Computed values

alpha-Al2O3 (R-3c), Ge-vacancy pair (Ge_Al–V_O), total spin moment of 0 μB in the +3 charge state and 1 μB in the +2 charge state, with a metastable structure in the +2 charge state | DD-r2SCAN (remark: one charge is never the lowest (negative U); the pair isn't bound at some charges; such values missed their lab check) | reorganization energy in charge state +3, from the optimized geometry of charge state +2 1.73 eV | HR factor, q = +3, starting at the q = +2 geometry 30 | effective phonon energy ħΩ in charge state +3, along the +3/+2 configuration coordinate 51 meV | reorganization energy in charge state +2, from the optimized geometry of charge state +3 1.68 eV | HR factor, q = +2, starting at the q = +3 geometry 29 | effective phonon energy ħΩ in charge state +2, along the +3/+2 configuration coordinate 51 meV
SiH3N(CH3)2* → SiH2N(CH3)2* + H* on Ru/Si-terminated CsCl-type RuSi(110) with 14.4 Si/nm² preadsorbed, slab cell with a surface area of 0.97 nm² | harmonic transition-state theory on RPBE//rev-vdW-DF2 (remark: the surface itself rearranges; may be too fast, as any rise to the separated fragments isn't counted; the reactant is unbound in this method, so this means little) | log10 of the forward rate coefficient in s⁻¹ at 200 °C 6.1 | log10 of the forward rate coefficient in s⁻¹ at 300 °C 7.3 | log10 of the forward rate coefficient in s⁻¹ at 400 °C 8.1